GaAl₂P₃ in Cm (uniaxially strained by +4.5% along [001]) was studied in GFN1-xTB (tight binding), where its energy difference ΔE with respect to the unstrained lattice equals 16.94 meV atom⁻¹ and its stress along the uniaxial loading direction (positive for tension) equals 5.391 GPa. Within DFT (LDA), Ag₂In in Cm (biaxially strained by +2.4% in the (001) plane) (remark: doubtful) is found to have an energy difference ΔE with respect to the unstrained lattice of -19.48 meV atom⁻¹ and a half-trace of the in-plane stress tensor (compression negative) of -0.189 GPa. Within PET-OMat-S (machine-learned potential), TaMnGe4 in C2/m (+1.2% uniaxial strain along [010]) is found to have an energy difference ΔE with respect to the unstrained lattice of 0.560 meV atom⁻¹ and a stress along the uniaxial loading direction (positive for tension) of 1.102 GPa. Pb₂TeSeO₆ in Pm (uniaxially strained by -2% along [010]) was studied in SevenNet-l3i5 (machine-learned potential), where its energy difference ΔE with respect to the unstrained lattice equals 0.989 meV atom⁻¹ and its stress along the uniaxial loading direction (positive for tension) equals -0.909 GPa. ordered Ge₀.₂₅Si₀.₇₅O₂ in P2/m (uniaxially strained by -1.2% along [100]) was studied in rev-vdW-DF2, where its energy difference ΔE with respect to the unstrained lattice equals 1.102 meV atom⁻¹ and its stress along the uniaxial loading direction (positive for tension) equals -3.239 GPa. Within SevenNet-l3i5 (machine-learned potential), ordered Ga₀.₂₅Al₀.₇₅P₀.₅Sb₀.₅ in P4̄m2 (biaxially strained by +3% in the (001) plane) is found to have an energy difference ΔE with respect to the unstrained lattice of 11.27 meV atom⁻¹ and a half-trace of the in-plane stress tensor (compression negative) of 2.374 GPa. ordered Si₀.₅Ge₀.₅ in I4̄m2 (uniaxially strained by +3% along [110]) was studied in WC, where its energy difference ΔE with respect to the unstrained lattice equals 6.516 meV atom⁻¹ and its stress along the uniaxial loading direction (positive for tension) equals 3.320 GPa. BaPbHf2O6 in P4/mmm (+2.25% shear strain between [110] and [001]) was studied in DFT-PBEsol, where its energy difference ΔE with respect to the unstrained lattice equals 1.775 meV atom⁻¹ and its τ equals 1.798 GPa. Within rigid-ion Morse (force field), Ba₂Zr₂Ti₃O₁₂ in R3̄ (+4.5% [112̄0] uniaxial strain, lateral dimensions fixed) is found to have an energy difference ΔE with respect to the unstrained lattice of 15.29 meV atom⁻¹ and a stress along the uniaxial loading direction (positive for tension) of 6.625 GPa. Within DFT-PBEsol, lithium metaniobate (LiNbO₃) in P2₁/c (uniaxially strained by +1.5% along [010]) is found to have an energy difference ΔE with respect to the unstrained lattice of 0.902 meV atom⁻¹ and a stress along the uniaxial loading direction (positive for tension) of 1.683 GPa. Within MACE-MPA-0 (machine-learned potential), TaWCo₆ in P6̄m2 (biaxially strained by -1.2% in the (112̄0) plane) is found to have an energy difference ΔE with respect to the unstrained lattice of 4.843 meV atom⁻¹ and a half-trace of the in-plane stress tensor (compression negative) of -5.444 GPa. Within CHGNet 0.3.0 (machine-learned potential), B-diniobium pentoxide (+2% [010] uniaxial strain, lateral dimensions fixed) is found to have an energy difference ΔE with respect to the unstrained lattice of 2.225 meV atom⁻¹ and a stress along the uniaxial loading direction (positive for tension) of 2.761 GPa. Within DFT-PBE, thortveitite-type indium pyrosilicate (biaxially strained by +1.5% in the (100) plane) is found to have an energy difference ΔE with respect to the unstrained lattice of 3.637 meV atom⁻¹ and a half-trace of the in-plane stress tensor (compression negative) of 3.345 GPa. A two-dimensional crystal of ordered MoTe₁.₅S₀.₅ (isotropic in-plane strain of +2.4%) was studied in DFT-r2SCAN, where its energy difference ΔE with respect to the unstrained lattice equals 14.23 meV atom⁻¹ and its average in-plane stress (tensile positive) equals 2.635 N/m. Within MACE-MPA-0 (machine-learned potential), MnFe₂Ni₃ in P4/mmm (biaxially strained by +1% in the (001) plane) is found to have an energy difference ΔE with respect to the unstrained lattice of 1.127 meV atom⁻¹ and a half-trace of the in-plane stress tensor (compression negative) of 1.506 GPa. MgGeNP in P3m1 (+1% uniaxial strain along [11-20]) was studied in PET-OMAD-S+D3(BJ) (machine-learned potential), where its energy difference ΔE with respect to the unstrained lattice equals 0.670 meV atom⁻¹ and its stress along the uniaxial loading direction (positive for tension) equals 1.379 GPa. tungstia (WO₃) in P4/nmm (biaxially strained by -3% in the (110) plane) was studied in MACE-MPA-0 (machine-learned potential), where its energy difference ΔE with respect to the unstrained lattice equals 43.16 meV atom⁻¹ and its half-trace of the in-plane stress tensor (compression negative) equals -18.03 GPa. Within DFT-PBE, Sc2GaAlN4 in Cm (-3% biaxial strain in the (001) plane) is found to have an energy difference ΔE with respect to the unstrained lattice of 24.98 meV atom⁻¹ and a half-trace of the in-plane stress tensor (compression negative) of -12.85 GPa. ordered Ba₀.₅Sr₀.₅TiO₃ in Fm3̄m (uniaxially strained by +1.5% along [111]) was studied in rigid-ion Morse (force field), where its energy difference ΔE with respect to the unstrained lattice equals 2.625 meV atom⁻¹ and its stress along the uniaxial loading direction (positive for tension) equals 4.485 GPa. beta-copper monochloride (+3% (0001) biaxial strain, out-of-plane dimension fixed) was studied in PET-OMat-S (machine-learned potential), where its energy difference ΔE with respect to the unstrained lattice equals 11.32 meV atom⁻¹ and its half-trace of the in-plane stress tensor (compression negative) equals 2.889 GPa. Within SevenNet-l3i5 (machine-learned potential), SrAuBi in P6₃/mmc (biaxially strained by -1% in the (101̄0) plane) is found to have an energy difference ΔE with respect to the unstrained lattice of 0.824 meV atom⁻¹ and a half-trace of the in-plane stress tensor (compression negative) of -0.427 GPa. SnS in Pnma (+3% biaxial strain in the (100) plane) was studied in DFT-PBEsol, where its energy difference ΔE with respect to the unstrained lattice equals 10.43 meV atom⁻¹ and its half-trace of the in-plane stress tensor (compression negative) equals 2.231 GPa. Within DFT-PBEsol, WCr₂Si₆ in C222 (biaxially strained by -1% in the (001) plane) is found to have an energy difference ΔE with respect to the unstrained lattice of 3.621 meV atom⁻¹ and a half-trace of the in-plane stress tensor (compression negative) of -4.736 GPa. cristobalite-type boron orthophosphate (uniaxially strained by -0.5% along [110]) was studied in DFT-PBE, where its energy difference ΔE with respect to the unstrained lattice equals 0.179 meV atom⁻¹ and its stress along the uniaxial loading direction (positive for tension) equals -0.491 GPa.